Simulation summary

monoclinic zirconium(IV) oxide [#14], technetium atom occupying a zirconium lattice site, charge -1, spin 1, about C1 symmetry, nucleus: Tc with 6 O at 2.00 to 2.22 Å, part of the defect and with the most spin by DFT-HSE06 (remark: not checked against measurements) => quadrupole coupling constant C_Q of ⁹⁹Tc -56.5 MHz, asymmetry parameter of the electric-field-gradient (EFG) tensor 0.30